DFT results

Compound, Symmetry, Case, Method, Result
In3Te4, R-3m, "Co substituting for In (site 1 of 2), 1 in 12", r2SCAN+rVV10, density of electronic states g(E) within roughly 0.4 eV on either side of the Fermi level 0.294 states/eV per atom
PdAl, P213, "Mn substituting for Pd, 1 in 32", HSE06, density of electronic states g(E) within roughly 0.4 eV on either side of the Fermi level 0.172 states/eV per atom; spin polarization near E_F -2.93 %; total magnetization of the cell 4.651 μB; maximum local spin moment 4.326 μB